Simulation summary

## clean (001)-oriented monoclinic HfO₂ surface, surface O atom (bonded to 2 Hf, and to Si of the adsorbate; 0.2 Å below the adsorbate-free surface's top heavy atom; one of 2 alike) beside intact adsorbed Si2Cl6, adsorbate coverage of 0.95 per nm²
r2SCAN+rVV10 results
remark: the surface is metastable, as it has a lower form; at best metastable, as a reacted form is lower
d_min(O–Hf): 2.16 Å
largest bond length d(O–Hf): 2.44 Å
r(O_surf–Si_ads): 1.79 Å